Cu$_{4}$MnS$_{5}$ in I-4, #82, (100) facet, thickness t = 8.1 Å by BEEF-vdW => work function 5.8 eV
Ni$_{7}$Co$_{4}$Fe in P-1, #2, (001) facet, thickness t = 18.0 Å by HSE06 => work function 4.3 eV
Ni$_{2}$Y$_{3}$Si$_{2}$ in Immm, #71, (010) facet, thickness t = 10.1 Å by optPBE-vdW => work function 3.9 eV
AuV$_{4}$AsN$_{2}$ in P-6m2, #187, (11-20) facet, thickness t = 7.5 Å by WC => work function 4.2 eV
TaNi2Te2 in Pnma, sheet, 1 layer by rVV10 => work function 4.5 eV
Co$_{2}$La$_{6}$N in C2/m, #12, (110) facet, thickness t = 7.5 Å by r2SCAN+rVV10+SOC => work function 2.6 eV
Rh$_{4}$FeSi$_{2}$ in R-3m, #166, (10-11) facet, thickness t = 3.5 Å by rMS-RPBEl => work function 4.3 eV
BaSr2Au6, (10-10) film, about 7 Å thick ({11-20} on the underlying hexagonal axes), with Pt for the outermost Au by PBEsol => work function 4.0 eV
Pd4Te in P-421c, (110) surface, 15.2 Å film by vdW-DF3-opt1 => work function 4.8 eV
SnMnS$_{4}$, neutral vacant manganese site in a sheet, 36 atoms/cell by LDA => work function 6.4 eV
Mo$_{2}$W$_{3}$Nb in P4/mmm, #123, (101) facet, thickness t = 12.0 Å by HSE06 => work function 4.0 eV
Zn$_{2}$Sr, (10-11) slab, approximately 14 Å thick, with Ba on the outermost Sr sites by r2SCAN => work function 2.1 eV
PdYAs$_{2}$ in P4/nmm, #129, (101) facet, thickness t = 11.1 Å by PBEsol => work function 4.6 eV
Y5GaAl4 in P4/mmm, (101) surface, 10.5 Å film by HSE06 => work function 3.4 eV
Cu$_{4}$Ta$_{5}$Ge$_{4}$ in I4/m, #87, (101) facet, thickness t = 6.9 Å by r2SCAN+SOC => work function 4.3 eV
ZrHf$_{4}$C$_{2}$N$_{3}$ in I4mm, #107, (110) facet, thickness t = 4.6 Å by HSE06 (remark: doubtful) => work function 2.9 eV